Simulation summary

compound & symmetry & method & remark & lowest optical phonon at the zone centre (negative if imaginary) [cm⁻¹] \\
\hline
Au2PdF5 & C2/m & SevenNet-l3i5 (machine-learned potential) & doubtful: it relaxed to a cell whose proportions differ from the given one's by over 8% & 26.00 \\